DFT results

[r²SCAN+rVV10] Ag1 Cu1 Li2 Te2 (Pmc2₁, #26): formation energy per atom = -0.58 eV/atom
[r²SCAN] Al1 F6 Li1 Rb2 (Fm3̄m, #225): formation energy per atom = -3.45 eV/atom
[r²SCAN] Ge1 Tc1 (Pm3̄m, #221): formation energy per atom = -0.02 eV/atom
[r²SCAN] As1 B1 Cd3 O3 (R3c, #161): formation energy per atom = -1.31 eV/atom
[r²SCAN+rVV10] I2 Mg9 Se8 (P4̄m2, #115): formation energy per atom = -1.40 eV/atom
[r²SCAN] PdZr3S6 (R-3): formation energy per atom = -1.59 eV/atom
[r²SCAN] Be4 Cu1 Sc1 (P6̄m2, #187): formation energy per atom = -0.21 eV/atom
[r²SCAN] Li1 Pd2 Sc1 (Fm3̄m, #225): formation energy per atom = -0.72 eV/atom
[r²SCAN+rVV10] F3 Na1 Ra1 (R3̄c, #167): formation energy per atom = -3.64 eV/atom
[HSE] Ga3SbP2 (Imm2): formation energy per atom = -0.38 eV/atom
[r²SCAN] Ba3 Ga2 N4 (Pnna, #52): formation energy per atom = -0.72 eV/atom
[r²SCAN] Au1 Ni3 Pb4 Zr4 (P4̄3m, #215): formation energy per atom = -0.44 eV/atom